First-principles data

Within r²SCAN, Ru2ZnB (Cmcm, No. 63) is found to have a volume-normalised absorption cross-section of a small spherical particle in water over 400–700 nm of 11 μm²/μm³ and a volume-normalised absorption cross-section of a small spherical particle in water over 700–1350 nm of 6.2 μm²/μm³.